Crystal, Case, Theory, Remark, Result
amorphous In-Ga-Zn oxide (In:Ga:Zn = 1:4:1), "O atom (bonded to 3 Ga; 2.01 Å from the defect) at interstitial H (charge +1; as a hydroxyl; nearest metals Ga at 2.3 Å, Ga at 2.6 Å, In at 2.7 Å, Zn at 3.0 Å and Ga at 3.2 Å)", r2SCAN, such values missed their lab check; a learned potential made the glass, NQCC C_Q for ¹⁷O 4.74 MHz; quadrupolar asymmetry parameter ηQ 0.33
amorphous InZnO_x (In/Zn = 1/2), "O atom (neighbours Zn at 1.93 Å (which has 4 O), Zn at 1.96 Å (4 O), In at 2.16 Å (6 O), Zn at 2.28 Å (5 O); 3.98 Å from the defect) at an O vacancy (charge 0; the missing O was bonded to 1 In and 3 Zn; nearest metals Zn at 1.5 Å, Zn at 1.7 Å, Zn at 1.8 Å, In at 2.8 Å and In at 2.9 Å)", HSE06 on r2SCAN geometries, such values missed their lab check; a learned potential made the glass, NQCC C_Q for ¹⁷O 2.07 MHz; quadrupolar asymmetry parameter ηQ 0.28
amorphous In-Ga-Zn-O (In:Ga:Zn = 2:1:1), "O atom (bonded to 3 In; 3.58 Å from the defect) at an O vacancy holding one H (charge -1; as H on metal; the missing O was bonded to 3 In and 1 Zn; nearest metals Zn at 1.7 Å, In at 1.9 Å, In at 2.0 Å, In at 2.4 Å and Ga at 3.7 Å)", LAK on r2SCAN geometries, "such values missed their lab check; a learned potential made the glass; it may ionize in a larger cell; metals trap two of the electrons, and in HSE06 such forms are almost never as stable as charge +1", NQCC C_Q for ¹⁷O 3.28 MHz
amorphous InZnO_x (In/Zn = 2/1), "O atom (bonded to 3 In and 1 Zn at 2.04 to 2.17 Å) (the lower in coupling of 2 such), defect-free, quenched sample 5", LAK on r2SCAN geometries, "such values missed their lab check; a learned potential made the glass; the sign means little, as η is near 1", NQCC C_Q for ¹⁷O 0.83 MHz
amorphous InGaO_x (In/Ga = 1/2), "O atom (bonded to 1 In and 2 Ga; 2.75 Å from the defect) at an O vacancy holding two H (charge +2; as one H on metal and a hydroxyl; the missing O was bonded to 2 Ga; nearest metals Ga at 1.8 Å, Ga at 2.0 Å, Ga at 2.7 Å, In at 3.3 Å and In at 3.5 Å)", r2SCAN, such values missed their lab check; a learned potential made the glass, NQCC C_Q for ¹⁷O 5.36 MHz; quadrupolar asymmetry parameter ηQ 0.62
amorphous GaZnO_x (Ga/Zn = 5/1), "O atom (bonded to 2 Ga and 1 Zn; 3.83 Å from the defect) at interstitial H (charge -1; as a hydroxyl; nearest metals Ga at 2.4 Å, Ga at 2.5 Å, Ga at 2.6 Å, Ga at 3.1 Å and Ga at 3.2 Å)", HSE06 on r2SCAN geometries, such values missed their lab check; a learned potential made the glass; metals trap two of the electrons; includes a lasting rearrangement of the glass, NQCC C_Q for ¹⁷O 5.94 MHz
amorphous InGaO_x (In/Ga = 1/5), "O atom (bonded to 1 In and 2 Ga at 1.85 to 2.18 Å), defect-free, quenched sample 6", r2SCAN with semicore states, such values missed their lab check; a learned potential made the glass, NQCC C_Q for ¹⁷O 5.39 MHz
amorphous InGaO_x (In/Ga = 2/1), "O atom (bonded to 2 In and 1 Ga at 1.87 to 2.10 Å) (the lower in coupling of 2 such), defect-free, quenched sample 6", r2SCAN with semicore states, such values missed their lab check; a learned potential made the glass, NQCC C_Q for ¹⁷O 4.51 MHz
amorphous In-Ga-Zn oxide (In:Ga:Zn = 3:2:1), "O atom (bonded to 2 In and 1 Ga at 1.89 to 2.15 Å), defect-free, quenched sample 6", r2SCAN with semicore states, such values missed their lab check; a learned potential made the glass, NQCC C_Q for ¹⁷O 5.45 MHz
amorphous In-Ga-Zn oxide (In:Ga:Zn = 1:3:6), "O atom (bonded to 1 Ga and 3 Zn; 2.77 Å from the defect) at an O vacancy holding two H (charge 0; as two H on metals; the missing O was bonded to 2 Ga and 1 Zn; nearest metals Ga at 1.8 Å, Ga at 1.9 Å, Zn at 2.5 Å, Ga at 2.6 Å and Zn at 3.2 Å)", HSE06 on r2SCAN geometries, "such values missed their lab check; a learned potential made the glass; the sign means little, as η is near 1", NQCC C_Q for ¹⁷O 3.76 MHz
amorphous In-Ga-Zn oxide (In:Ga:Zn = 2:3:1), "O atom (neighbours Ga at 1.81 Å (which has 4 O), Ga at 1.87 Å (4 O), Zn at 1.92 Å (4 O); 2.65 Å from the defect) at an O vacancy (charge 0; the missing O was bonded to 1 In, 2 Ga and 1 Zn; nearest metals In at 1.6 Å, Ga at 1.7 Å, Ga at 2.3 Å, Zn at 2.8 Å and Ga at 3.4 Å)", r2SCAN, such values missed their lab check; a learned potential made the glass, NQCC C_Q for ¹⁷O 5.26 MHz; quadrupolar asymmetry parameter ηQ 0.75
amorphous InGaZnO4, "O atom (bonded to 3 Ga; 3.51 Å from the defect) at an O vacancy holding one H (charge -1; as H on metal; the missing O was bonded to 3 In; nearest metals In at 1.7 Å, In at 1.8 Å, In at 2.2 Å, Zn at 3.1 Å and In at 3.2 Å)", LAK on r2SCAN geometries, "such values missed their lab check; a learned potential made the glass; it may ionize in a larger cell; metals trap two of the electrons, and in HSE06 such forms are almost never as stable as charge +1", NQCC C_Q for ¹⁷O 5.66 MHz